With DFT-r2SCAN, we obtain for KBa2Au4 (I-42d) a net spin moment of 0.00 μB/atom.
Calculations on marcasite-type cobalt pernitride(101) (sites: 1) with RPA, on RPBE's structures yield a F adsorption energy (RPA) of 0.33 eV.